According to DFT (r2SCAN), Hᵢ in 4H-silicon carbide (4H polytype, charge state +1) (remark: rough, as an atom is too loosely held to be harmonic) has a H–C stretching force constant for the nearest C atom of 24.1 eV/Å², a H–Si stretching force constant for the nearest Si atom of 5.9 eV/Å², a k_stretch(H–C) for the 2nd closest C atom to H of 0.4 eV/Å², a bond-stretching force constant between hydrogen and each of its 2nd to 3rd closest silicon atoms of 2.7 eV/Å² and a spring constant for stretching between hydrogen and the 3rd to 4th closest carbon atoms of -0.1 eV/Å².